DFT results

Na2GeBr3Cl (space group Amm2) by hybrid DFT (HSE06) (remark: doubtful: the cell and its end members may not have kept one structure) => E_mix (ref. Na2GeBr4 and Na2GeCl4, both Cmmm) 6.335 meV per atom